First-principles data

Formula, Symmetry, Case, Theory, Remark, Result, lab value
Bi8Te3, R-3m, v_Bi⁰, r2SCAN meta-GGA, -, vacancy-induced change in total magnetic moment 0.00 μ_B, -
B1 ScAs, -, -, r2SCAN+rVV10, -, crystal density 4.90 g cm⁻³; formation energy with respect to competing phases -405 meV per atom; cohesive energy (E_coh) 5.25 eV per atom; Fermi-level density of states 0.11 per eV per atom, cohesive energy = 227 kcal/mol (six-coordinate structure)
Gd2HgO4, C2/m, -, r2SCAN+rVV10, the magnetic order is undecided, total magnetic moment per atom 0.00 μB per atom, -
Na3Sr2TaO6, C2/m, -, r2SCAN meta-GGA, -, electronic part of the relative permittivity at the r²SCAN level 3.28, -
Ho5ZnIn4(110) surface, P4/mmm, -, r2SCAN meta-GGA, -, WF 3.63 eV, -
Mg3HgTe4, P-43m, -, DD-RSH-CAM with spin-orbit coupling, -, "calculated smallest vertical gap relative to the band gap E_g, both from DD-RSH-CAM 0.00 eV", -
Ag2ZnSiTeS3, Cm, -, DD-r2SCANH with spin-orbit coupling, -, excess of the smallest direct bandgap over the fundamental bandgap at the DD-r2SCANH level 0.15 eV, -
HgCd2S3, Cc, -, r2SCAN meta-GGA, -, formation energy from the elements -0.60 eV per atom, -
Hf3Zr2Ge3(011) surface, Cmcm, -, r2SCAN meta-GGA, -, WF 3.78 eV, -
HoSeBr, Pmmn, interstitial Cl, the study of a defect in DD-RSH-CAM (with r2SCAN+rVV10's lattice and size correction), 4f levels left out, depth of the defect donor level below the conduction band edge (DD-RSH-CAM functional) 2.32 eV; defect acceptor level above the VBM (DD-RSH-CAM) 1.54 eV; DD-RSH-CAM depth of the defect's deepest level from the nearer band edge 1.54 eV, -
Ac2InTe, P4/mmm, non-spin-polarized, r2SCAN meta-GGA, -, crystal density 7.40 g cm⁻³; cohesive energy (E_coh) 4.06 eV per atom; Fermi-level density of states 0.796 per eV per atom, -
V6CrSi(321) surface, Pm-3, -, r2SCAN meta-GGA, -, surface energy 2.71 J/m², -
CaAg6Ga2, P4/mmm, -, r2SCAN meta-GGA, -, energy cost of the most favourable interchange of two atoms of different species 0.29 eV, -
SrHfP2, R-3m, -, r2SCAN meta-GGA, -, energy cost of the most favourable interchange of two atoms of different species 2.34 eV, -
MgZn2S3, Cmc2_1, Na_i, "the study of a defect (r2SCAN, against HSE06's band edges, with one trapped carrier's self-interaction removed)", -, "formation energy of the defect with the Fermi level at mid-gap, under growth conditions that favour it 0.75 eV; interstitial formation energy at mid-gap (elemental reference) -0.27 eV", -
Ir3Sn7(321) surface, Im-3m, -, r2SCAN meta-GGA, -, surface energy 0.86 J/m², -